Simulation summary

Compound  Space group  Functional  Elastic stiffness constant C46 [GPa]
Zn2Ba2P3  C2/m, no. 12  r2SCAN+rVV10  -4.8